slab model of the monoclinic HfO₂ (1̄01) surface (P21/c, free-standing, 4 cation layers), before adsorption by one-shot HSE06 on r2SCAN+rVV10 orbitals and geometries (remark: not checked against measurements; the film left that phase as it relaxed, and what it became depends on the search; the k-mesh can miss a band edge) -> E_vac − E_VBM averaged over both surfaces 7.47 eV, electron affinity χ (two-surface average) 1.58 eV, theoretical band gap E_g (counting any surface states) 5.89 eV
a free-standing (111) film of 4 cation layers cut from monoclinic (P21/c) ZrO2, bare by r2SCAN+rVV10 (remark: not checked against measurements; the k-mesh can miss a band edge) -> E_vac − E_VBM averaged over both surfaces 7.11 eV, electron affinity χ (two-surface average) 2.85 eV, theoretical band gap E_g (counting any surface states) 4.26 eV
a free-standing (100) film of 2 cation layers cut from rutile (P42/mnm) TiO2, bare by r2SCAN+rVV10 (remark: not checked against measurements; the film left that phase as it relaxed, and what it became depends on the search; the k-mesh can miss a band edge) -> E_vac − E_VBM averaged over both surfaces 9.06 eV, electron affinity χ (two-surface average) 5.09 eV, theoretical band gap E_g (counting any surface states) 3.97 eV
free-standing (101) slab of polar orthorhombic (Pca21) Hf₀.₅Zr₀.₅O₂ with 8 cation layers, polar c axis, layer-by-layer Hf/Zr ordering, coverage of 4 H₂O on each face with 1 H⁺ relocated from the positive to the negative face, both per 37 Å² by one-shot HSE06 on r2SCAN+rVV10 orbitals and geometries (remark: not checked against measurements; some molecules are loosely bound and turn easily; sensitive to the arrangement of H; the k-mesh can miss a band edge) -> IE (positive polar face) 6.80 eV, IP (P⁻ surface) 5.46 eV
free-standing (110) film of 8 cation layers cut from zinc blende (F-43m) ZnO, orientation given in the axes of a 4.5 × 4.5 × 4.5 Å cell, both faces clean by one-shot HSE06 on r2SCAN+rVV10 orbitals and geometries (remark: this method missed its lab check; the k-mesh can miss a band edge) -> mean bulk-based ionization potential (IP) of the top and bottom surfaces 7.28 eV